We ran DFT-r2SCAN on ZnNiO2 in P4/mmm and found that its elastic shear modulus is 89 GPa and its elastic modulus (E) is 234 GPa.